Computed values

a free-standing (110) film of 8 cation layers cut from polar orthorhombic (Pca21) HfO2, polar axis c, at -1.5% biaxial strain, bare | r²SCAN+rVV10 (remark: not checked against measurements) | ⟨d_M–O⟩ for surface μ_2-O: 2.00 angstrom | avg. Bader charge of surface O (CN = 2): -1.26 e | ⟨d_M–O⟩ for surface μ_3-O: 2.08 angstrom | avg. Bader charge of surface O (CN = 3): -1.30 e
splitting of SiF2(NH2)⁺ in vacuum into neutral SiF2 and the NH2 cation | ωB97M-V//ωB97X-D3(BJ) (remark: not checked against measurements) | fragmentation energy at 0 K: 6.05 eV
initially bare Ag(111), after adsorbing 6.9 I per nm², reaction HI(g) → I(surface) + 1/2 H2(g), 0.86 nm² cell | r²SCAN+rVV10 (remark: this method missed its lab check; a rebuilt layer, which a real surface needn't reach) | average reaction energy from zero to this coverage: -1.36 eV
aqueous conversion of [WO2(C2H5O2)(OH)(H2O)] (distorted octahedral, singlet, ligand bound by 1 alcohol O and 1 alcohol OH, protonated at coordinated alcohol O) to [WO2(C2H5O2)(OH)] (trigonal bipyramidal, singlet, ligand bound by 1 alcohol O and 1 alcohol OH, protonated at coordinated alcohol O), balanced by liquid water; ligand, in any protonation state: ethylene glycol | LC-ωPBE-D3(BJ)/SMD//B3LYP-D4 with no outer waters (remark: not checked against measurements) | standard Gibbs energy change (ΔG°, 25 °C): 7.1 kJ/mol
amorphous Si4O5N2 with one added Y atom, charge 0, mean over cells' lowest sites | PBEsol on r²SCAN geometries (remark: not checked against measurements; a learned potential made the glass; an electronic state is unsure) | dissolution energy relative to bulk Y: -1.63 eV | solution energy relative to an isolated Y atom: -6.24 eV
clean W(110), reaction [S]* + Zr(NMe2)4 → NMe2* + [S]Zr(NMe2)3* (Zr(NMe2)4 = tetrakis(dimethylamido)zirconium) at a full inhibitor layer of butanethiol (bound by BuSH → C4H9* + S* + ½ H2; 2.7 per nm²), 1.48 nm² cell | optB88-vdW//r²SCAN+rVV10 (remark: not checked against measurements) | ΔE_rxn (separated reactants → adsorbed products): -0.59 eV | ΔE_rxn (separated reactants → separated products): 3.75 eV
Li2RhGa [F-43m, cubic] | r²SCAN (remark: not checked against measurements) | PDOS_Ga-p(E_F)/ΣPDOS(E_F): 40 %
amorphous In-Ga-Zn oxide (In:Ga:Zn = 1:3:6), O atom (bonded to 3 Zn; 3.62 Å from the defect) at interstitial H (charge -1; as a hydroxyl; nearest metals Ga at 2.3 Å, Zn at 2.4 Å, Zn at 2.7 Å, Zn at 2.8 Å and In at 3.0 Å) | r²SCAN (remark: such values missed their lab check; a learned potential made the glass; metals trap two of the electrons, and in HSE06 such forms are almost never as stable as charge +1) | electric quadrupole coupling constant C_Q of the O-17 nucleus: 4.12 MHz | quadrupolar asymmetry: 0.20
YRu2Si2 [I4/mmm, tetragonal], averaged over orientations, single crystal with fully diffuse surfaces | PBEsol + a Boltzmann size-effect model (remark: not checked against measurements; its bulk resistivity comes from a calculation that missed its lab check) | electrical resistivity as a 5 nm thin film at 295 K: 28.6 μΩ·cm | electrical resistivity as a 10 nm thin film at 295 K: 22.2 μΩ·cm | electrical resistivity as a 20 nm thin film at 295 K: 18.8 μΩ·cm | electrical resistivity as a 50 nm thin film at 295 K: 16.9 μΩ·cm
SiHF2* → SiF2* + H* on the Si-terminated tetragonal MoSi2(112) surface | RPBE//rev-vdW-DF2 (remark: not checked against measurements) | energy of reaction with all species adsorbed separately: -0.01 eV
RuAl [Pm-3m, cubic], step (edge ∥ [011]) on the (100) surface (Al termination), unreconstructed, one layer high | LDA on rescaled PBEsol geometries (remark: the same calculation in r2SCAN+rVV10 missed its lab check) | isolated-ledge energy per unit length extrapolated from vicinal surfaces with 4.2–12.6 Å wide terraces: 310.1 meV/Å
wurtzite GaN with Gd on 8.33% of the cation sites, (0001) film at -2% biaxial strain, one quasi-random Ga44Gd4N48 cell, single domain | r²SCAN (remark: not checked against measurements) | piezoelectric stress constant e33: 0.64 C m⁻² | piezoelectric stress constant e31: -0.61 C m⁻² | piezoelectric stress constant e15: -0.41 C m⁻² | clamped-film piezoelectric coefficient e31,f: -0.81 C m⁻²
gas-phase reaction TaCl4(OEt) → TaCl4(OH) + C2H4 | r²SCAN-D4//PBE0-D3(BJ) (remark: not checked against measurements) | 298 K reaction enthalpy: 87.2 kJ/mol
single Cu adatom at an Zn-substituted close-packed step of Cu(100), with every second edge atom replaced by Zn | transition-state theory on PBEsol with r²SCAN+rVV10's prefactor (remark: the same calculation in r2SCAN+rVV10 missed its lab check on barriers; the added element's arrangement is assumed) | k_terrace per path for hopping (T = 25 °C): 74 s⁻¹ | k_terrace per path for hopping (T = 100 °C): 10000 s⁻¹ | k_terrace per path for hopping (T = 250 °C): 2.9e+06 s⁻¹ | k_terrace per path for hopping (T = 400 °C): 6.7e+07 s⁻¹
c-Si, substitutional cadmium dopant, charge 0, spin 1, about C3v symmetry, nucleus: Si with 4 Si at 2.33 to 2.36 Å, 4.71 Å from the atom with the most spin, mean of 3 alike | DD-PBE0 on HSE06 geometries (remark: the ground state is unsure) | net unpaired spin inside the atomic Voronoi polyhedron: 0.014 electrons
PtAl [P213], off-center O on Al's site | r²SCAN (remark: not checked against measurements) | ΔE_f relative to the most stable O site (Pt-rich limit set by E_f = 0 for a native defect): 0.73 eV | ΔE_f relative to the most stable O site (Al-rich limit set by E_f = 0 for a native defect): 4.68 eV | formation energy relative to the most stable O site, at the midpoint of the chemical potential range: 2.70 eV
Ru self-diffusion along the Σ7 (0001) twist grain boundary in hcp Ru | GGA-PBEsol (remark: the same calculation in r2SCAN missed its lab check) | Q along [3-1-20] (formation + migration): 3.74 eV | Q along [-15-40] (formation + migration): 3.74 eV | activation energy in the easiest direction minus the bulk value: -1.82 eV
a-Si2N2O, reaction Si-O + HCl → Si-Cl + H-O of one molecule with one Si-O bond, at one 1.63 Å bond picked for a low transition state, with the attacked Si bonded to 3 O and 1 N, and the leaving O to 2 Si at an angle of 122° to the bond | r²SCAN+rVV10 (remark: this method missed its lab check on reaction energies; a learned potential made the glass; the attacked bond doesn't fully break) | product-state energy with the free molecule plus empty glass as the zero of energy (negative = more stable): 0.00 eV
clean Co(0001), dicarbonyl(methylcyclopentadienyl)(nitrosyl)molybdenum adsorbed, 0.84 nm² cell | r²SCAN+rVV10 | energy of molecular adsorption, with negative values meaning bound: -3.25 eV
low-density a-InGaZnO4 (ρ = 5.24 g/cm³), In atom (bonded to 5 O at 2.08 to 2.20 Å), defect-free, quenched sample 8 | r²SCAN (remark: such values missed their lab check, which had only other elements; a learned potential made the glass) | ¹¹⁵In quadrupolar coupling constant C_Q: 155 MHz | quadrupolar asymmetry: 0.29
NiSi2 [Fm-3m], free-standing 3.05 nm thick (110) film, 16 atomic layers, 300 K, current along [1-10] | PBEsol on rescaled r²SCAN geometries (remark: not checked against measurements) | ballistic conductance per unit width: 17.1 G₀/nm | ballistic electrical conductance divided by cross-section area: 0.433 ×10¹⁵ S/m² | ballistic conductance per unit area normalised by its bulk value: 0.742 | conductivity relative to bulk at the same constant relaxation time: 0.656
zinc-blende AlAs [F-43m], Cl on As's site, charge +2, no free-carrier scattering, 1e20 defects/cm³ | r²SCAN + T-matrix and Boltzmann transport (remark: this method missed its lab check on dopants that give free carriers; the defect's scattering is probably a little low; rough, as an atom is too loosely held to be harmonic) | κ_ph at 300 K for a 20 nm phonon-boundary scattering length: 7.07 W/(m K) | κ_ph at 300 K for a 100 nm phonon-boundary scattering length: 14.8 W/(m K) | κ_ph at 300 K for a 1000 nm phonon-boundary scattering length: 22.1 W/(m K)
the gas-phase dissociative ionization e⁻ + TaCl5(OH2) → TaCl4(OH2) + Cl⁺ + 2 e⁻ | ωB97M-V//ωB97X-D3(BJ) (remark: not checked against measurements) | 0 K thermochemical threshold energy: 16.53 eV
β-Si3N4(0001) terminated with 6.0 NH2 and 6.0 NH groups per nm², reaction N-H* + SiMe2(NMe2)2 → N-SiMe(NMe2)2* + CH4 (first ligand exchange), 1.50 nm² cell | r²SCAN+rVV10 | r(Si-N), bond formed, in the product geometry: 1.72 angstrom
single gas-phase pair of neutral Kr and Pd atoms, lowest electronic state found, relative to the separate atoms | scalar-relativistic MP2 (remark: not checked against measurements) | interaction energy at a separation of 1.6 Å: 11.76 eV | interaction energy at a separation of 1.8 Å: 4.098 eV | interaction energy at a separation of 2 Å: 1.061 eV | interaction energy at a separation of 2.2 Å: 0.011 eV | interaction energy at a separation of 2.4 Å: -0.260 eV
Al(N(CH3)2)_ads + H_ads → Al_ads + HN(CH3)2_ads on an Al3Sc(111) slab with a mixed Al/Sc top layer | r²SCAN+rVV10//rev-vdW-DF2 (remark: the same calculation in rev-vdW-DF2 missed its lab check; the saddle is only one stage's, and another may be higher; a lower path, on which other bonds change too, may exist; DFT didn't follow the whole path) | ΔE‡ from the separately adsorbed reactants: 1.57 eV
TaSi2 [P6_222, hexagonal], substitutional nickel impurity at the tantalum site | r²SCAN | q_Bader(Ni): -0.20 e | local magnetic moment on Ni: 0.0 Bohr magnetons | trace of the relaxation volume tensor: -3.4 Å^3 | closest Ni-Si contact: 2.37 angstrom | closest Ni-Ta contact: 2.97 angstrom
O vacancy with 2 added H atoms near the amorphous Al2O3/amorphous InGa3Zn2O8 interface, 2.6 Å into the amorphous InGa3Zn2O8 from interface 1 | HSE (remark: one site in one model; shallow levels aren't counted; the passivant doesn't stay bonded at the defect; includes a wider rearrangement of the stack; its depth differs with its charge) | energetically favored charge state with the Fermi level at the top of the valence band of amorphous InGa3Zn2O8: 4 e | equilibrium defect charge in the n-type limit, E_F = E_C of amorphous InGa3Zn2O8: 2 e
gaseous PMe2(NCO), name: (isocyanato)dimethylphosphine | B2GP-PLYP-D3(BJ)//ωB97X-D3(BJ) (remark: not checked against measurements; the ion is at best metastable) | vertical detachment energy of the anion (weakly bound fragments): 4.12 eV
short-circuited SrNbO3/PbZr0.5Ti0.5O3/SrNbO3 (001) capacitor with a tetragonal P4mm film and NbO2-terminated electrodes, 17 cation planes thick, ending in PbO, ordered alloy, cubic perovskite SrNbO3 strained to fit the film, abrupt single-domain model | LDA on r²SCAN+rVV10 geometries (remark: the same calculation in HSE06 missed its lab check; sensitive to spin; carriers spilled into the film in r2SCAN+rVV10, so barriers and fields reflect a pinned band edge, not the interface) | n-type Schottky barrier with polarisation pointing away from the interface: 0.09 eV | n-type Schottky barrier with polarisation pointing towards the interface: -0.38 eV | hole injection barrier at the electrode from which the polarization points away: 2.26 eV | hole barrier Φ_h at the interface with positive bound polarization charge: 2.73 eV
outward migration of hydrogen at the Co/Si-terminated (110) surface of CoSi2, 1.2 H atoms/nm², from its most stable site up to 2.15 Å deep to that on the surface | r²SCAN+rVV10 on rescaled rev-vdW-DF2 geometries (remark: not checked against measurements) | overall energy barrier without zero-point correction: 0.04 eV
the gas-phase reaction Hf(CH3)2Cp2 + SiH3OH → Hf(OSiH3)(CH3)2Cp + CpH, second reactant: a molecular model of a lone silanol, in its smallest model; surface modeled: silica | PBE0-D3(BJ)//ωB97X-D3(BJ) (remark: not checked against measurements) | ΔH_r(T = 298 K): -4.6 kJ/mol